Simulation summary

triclinic Li₃V₂O₅ [P1]
functional: r2SCAN+U
enthalpy of formation: -2.5 eV atom⁻¹

orthorhombic bismuth sulfide [Pnma]
functional: HSE06
calculated band-gap energy: 1.6 eV
measured: band gap 1.3 eV (orthorhombic)

monoclinic Na₂Tl₄(CO₃)₃ [Cm]
functional: r2SCAN
average volume per atom: 17 Å³/atom

tetragonal Cu₄TiS₄ [I4̄2m]
functional: r2SCAN
enthalpy of formation: -0.7 eV atom⁻¹

hexagonal KMgBe₃F₉ [P6₃]
functional: r2SCAN0
average volume per atom: 13 Å³/atom

B1 cesium hydride
functional: DD-r2SCANH with spin-orbit coupling
DD-r2SCANH minimum direct gap minus fundamental gap: 0.00 eV

LiLaMnTe3 [Cmcm]
functional: r2SCAN
average volume per atom: 27 Å³/atom

trigonal LuCuZnAs₂ [P3m1]
functional: r2SCAN
modulus of elasticity in shear: 40.8 GPa
Young's modulus: 106 GPa